DFT results

Ta5W4Ru in No. 123 was studied in HISS, where its atomic volume equals 16.5 Å3/atom.

In8Al2AsPSb8 in No. 21 was studied in r²SCAN, where its atomic volume equals 32.3 Å3/atom.

Within r²SCAN, Cs2NaAsF6 in Fm-3m is found to have an atomic volume of 17.3 Å3/atom.

SnInO4 in I-4m2 was studied in r²SCAN, where its atomic volume equals 14.4 Å3/atom.

Within HSE06, Au2Pb3 in No. 194 (+0.5% biaxial strain in the (0001) plane) is found to have an atomic volume of 27.1 Å3/atom.

Within r²SCAN, SrCaIrPtSn4 in No. 38 (+1% biaxial strain in the (001) plane) is found to have an atomic volume of 23.9 Å3/atom.

Li2InNiF8 in No. 65 (at 6 GPa) was studied in r²SCAN, where its atomic volume equals 10.3 Å3/atom.

Within r²SCAN+rVV10+SOC, YScCS in No. 186 is found to have an atomic volume of 17.1 Å3/atom.